Sc₃Ge₆SbTe₁₂ [P1̄], (100) facet | r2SCAN+rVV10 (remark: may be polar) | surface energy: 0.37 J/m²
Ti₄Ru₃Pt [Pmmm], (010) facet | r²SCAN | surface energy: 2.19 J/m²
NiCu₁₇P₉ [I4̄m2], (301) facet, non-spin-polarized | r²SCAN | surface energy: 0.83 J/m²
Sr₂La₃In₂TaO₁₂ [P2₁/c], (001) facet | r²SCAN | surface energy: 0.90 J/m²
Ba₃Sr₉Bi₄I₄Br₈ [C2], (111̄) facet | r²SCAN | surface energy: 0.27 J/m²
MgTaIrZn [F-43m], (331) surface | r²SCAN (remark: may be polar) | surface energy: 2.07 J/m²
Ba₅Bi₃ [P6₃/mcm], (112̄0) facet | r2SCAN+rVV10 | surface energy: 0.62 J/m²
ZrNb₃SiS₄ [I4/mcm], (110) facet | r²SCAN | surface energy: 0.00 J/m²
Sr₃LaZr₄AsO₁₁ [P2₁], (100) facet | r²SCAN | surface energy: 1.19 J/m²
Zr₂W₃Re [P6₃/mmc], (0001) facet | r²SCAN | surface energy: 3.21 J/m²
SrTaO₃ [I4/mcm], (114) facet | r²SCAN | surface energy: 1.07 J/m²
MgPdSn [F-43m], (331) surface | r²SCAN | surface energy: 1.00 J/m²
ReCo₈ [I4/mmm], (211) facet | r²SCAN | surface energy: 2.77 J/m²
CrCoB [Pnma], (112) facet | r²SCAN | surface energy: 2.84 J/m²
RbSiH₂F₃ [R3m], (011̄8) facet | r2SCAN+rVV10 | surface energy: 0.13 J/m²
Cd₂V₂O₇ [Fd3̄m], (111) facet | r2SCAN+U | surface energy: 0.68 J/m²
SmNi₄Si [Cmmm], (010) facet, non-spin-polarized | r²SCAN | surface energy: 1.93 J/m²
monoclinic InGaO₃ [C2/m], (100) facet | r²SCAN | surface energy: 0.59 J/m²
Ba2BiTaO6 [C2/m], (10-1) surface | r²SCAN | surface energy: 0.73 J/m²
U₂CN₂ [P3̄m1], (011̄1) facet | r²SCAN | surface energy: 1.19 J/m²
NiIrSb₂ [Pnnm], (011) facet, non-spin-polarized | r2SCAN+rVV10 | surface energy: 1.29 J/m²
AgI [P4/nmm], (201) facet | r2SCAN+rVV10 (remark: perhaps lowered by a distortion) | surface energy: 0.28 J/m²
CrSi2-type WAl₂, (0001) facet | r²SCAN | surface energy: 1.99 J/m²
Co₄PtB₃ [I4/mcm], (101) facet | r²SCAN | surface energy: 1.83 J/m²
full-Heusler ScCo₂Ge, (111) facet | r²SCAN | surface energy: 2.26 J/m²
SrCaBe₂O₄ [I4̄], (130) facet | r2SCAN+rVV10 | surface energy: 0.79 J/m²
TiPt₆Zn [P4/mmm], (112) facet | r²SCAN | surface energy: 1.92 J/m²
HfGe₂N₄ [P4₁22], (102) facet | r²SCAN (remark: may be polar) | surface energy: 1.54 J/m²
Fe₄Sb₂O₉ [Pbam], (110) facet | r²SCAN | surface energy: 0.87 J/m²
UN [R3̄m], (011̄5) facet | r2SCAN+rVV10 | surface energy: 2.15 J/m²
Er₄Mg₃Si₂ [P2/m], (102̄) facet | r²SCAN | surface energy: 1.02 J/m²
LaNiGa [Pnma], (101) surface, no spin | r²SCAN | surface energy: 0.86 J/m²